When RuCl2(CO)3 adsorbed on the Al-terminated RuAl(100) surface precovered with 14.9 Al atoms/nm² (supercell area of 1.07 nm²) is calculated with rev-vdW-DF2 (remark: this method missed its lab check on clean surfaces; it may split as it lands; an adsorbed state may be short-lived; the layer is metastable), the weakening of adsorption relative to the clean surface (positive if weaker) is 0.03 eV.
We ran r²SCAN+rVV10//rev-vdW-DF2 on adsorbed HI on the ruthenium (0001) surface already bearing 1.9 methylcyclopentadienyl groups per square nanometer (supercell area of 1.59 nm²) (remark: the same calculation in rev-vdW-DF2 missed its lab check on clean surfaces; an adsorbed state may be short-lived; the clean surface's cell may differ in width) and found that its weakening of adsorption relative to the clean surface (positive if weaker) is -0.01 eV.
We ran optB88-vdW//rev-vdW-DF2 on O atom adsorbed on Mo(321) at an O precoverage of 10.8 nm⁻² (supercell area of 1.67 nm²) (remark: the same calculation in rev-vdW-DF2 missed its lab check on clean surfaces; the clean surface's cell may differ in width) and found that its weakening of adsorption relative to the clean surface (positive if weaker) is 0.60 eV.
We ran optB88-vdW//rev-vdW-DF2 on MoH2Cp2 adsorbed on Si-terminated tetragonal MoSi2(112) precovered with 3.6 N(CH3)2 per nm² (supercell area of 1.65 nm²) (remark: the same calculation in rev-vdW-DF2 missed its lab check on clean surfaces; an adsorbed state may be short-lived; it binds differently on the clean surface) and found that its weakening of adsorption relative to the clean surface (positive if weaker) is 0.72 eV.
We ran RPBE//rev-vdW-DF2 on Ir(hfac)(CO)2 adsorbed on Ir(211) precovered with 2.2 Si per nm² (1.82 nm² cell, hfac: hexafluoroacetylacetonate) (remark: the same calculation in rev-vdW-DF2 missed its lab check on clean surfaces; an adsorbed state may be short-lived; it binds differently on the clean surface) and found that its weakening of adsorption relative to the clean surface (positive if weaker) is 0.83 eV.
When Rh(cyclo[C(CH2)CHCHCHCH]) adsorbed on Rh(211) precovered with 5.6 O per nm² (1.07 nm² cell) is calculated with optB88-vdW//rev-vdW-DF2 (remark: the same calculation in rev-vdW-DF2 missed its lab check on clean surfaces; an adsorbate's ring lies on the surface, and has nearly left its metal; the search may have missed a lower arrangement of the layer; it binds differently on the clean surface), the weakening of adsorption relative to the clean surface (positive if weaker) is 0.60 eV.
When SiHCl3 on NiSi(111) with mixed Ni/Si termination and an iPr-dad precoverage of 0.6 per nm² (1.54 nm² cell, iPr-dad: 1,4-diisopropyl-1,4-diazabutadiene) is calculated with RPBE//rev-vdW-DF2 (remark: the same calculation in rev-vdW-DF2 missed its lab check on clean surfaces; the clean surface's cell may differ in width), the weakening of adsorption relative to the clean surface (positive if weaker) is -0.05 eV.
We ran r²SCAN+rVV10//rev-vdW-DF2 on Al(CH3)2Cl adsorption on Al-terminated θ-phase CuAl2(001) bearing 2.2 preadsorbed 1-dimethylamino-2-propoxide ligands per nm² (1.83 nm² cell, dmap: 1-dimethylamino-2-propoxide) (remark: the same calculation in rev-vdW-DF2 missed its lab check on clean surfaces; the surface itself rearranges; the clean surface's cell may differ in width; it binds differently on the clean surface) and found that its weakening of adsorption relative to the clean surface (positive if weaker) is -0.07 eV.
When Si3H8 adsorbed on Si-terminated MnP-type RhSi(011) (axes b < a < c) precovered with 4.4 CH2CHCH2 per nm² (supercell area of 1.58 nm²) is calculated with optB88-vdW//rev-vdW-DF2 (remark: the same calculation in rev-vdW-DF2 missed its lab check on clean surfaces; an adsorbed state may be short-lived; it may split as it lands; it binds differently on the clean surface), the weakening of adsorption relative to the clean surface (positive if weaker) is 0.27 eV.
We ran optB88-vdW//rev-vdW-DF2 on Al(CH3)2 on NiAl(110) with mixed Al/Ni termination and an iPr-dad precoverage of 1.2 per nm² (1.64 nm² cell, iPr-dad: 1,4-diisopropyl-1,4-diazabutadiene) (remark: the same calculation in rev-vdW-DF2 missed its lab check on clean surfaces; the clean surface's cell may differ in width) and found that its weakening of adsorption relative to the clean surface (positive if weaker) is -0.17 eV.
When SiHI2 adsorbed on the Si-terminated Mo3Si(110) surface precovered with 11.8 Si atoms/nm² (supercell area of 1.35 nm²) is calculated with optB88-vdW//rev-vdW-DF2 (remark: the same calculation in rev-vdW-DF2 missed its lab check on clean surfaces; an adsorbed state may be short-lived), the weakening of adsorption relative to the clean surface (positive if weaker) is 0.87 eV.
We ran optB88-vdW//rev-vdW-DF2 on Si3H8* on Si-terminated C54-TiSi2(111) with 10.3 preadsorbed CH3* per nm² (supercell area of 1.36 nm²) (remark: the same calculation in rev-vdW-DF2 missed its lab check on clean surfaces; the surface itself rearranges; it may split as it lands; an adsorbed state may be short-lived; the layer has a lower arrangement that the search missed; may include a further rebuilding of the surface; it binds differently on the clean surface) and found that its weakening of adsorption relative to the clean surface (positive if weaker) is 0.08 eV.
When Co(EtCp)2 adsorbed on Si-terminated CoSi2(111) precovered with 2.7 N(CH3)2 per nm² (1.49 nm² cell) is calculated with optB88-vdW//rev-vdW-DF2 (remark: the same calculation in rev-vdW-DF2 missed its lab check on clean surfaces; includes a transfer of charge that depends on the cell, and is probably overstated), the weakening of adsorption relative to the clean surface (positive if weaker) is 0.30 eV.